Calculated properties

crystal	symmetry	system	method	density of states N(E) averaged over approximately EF ± 0.4 eV [states/eV per atom]
Al6Cu2NiPt	Cm, monoclinic	Mn_Pt, 1 in 4	HSE06	0.194
B2Ca3GePd9	P-3m1, trigonal	S_B, 1 in 4	HSE06	0.266
CrGa2Mn3	Amm2, orthorhombic	-	TASK	0.800
GePd5RuSi2	Amm2, orthorhombic	-	LDA	0.479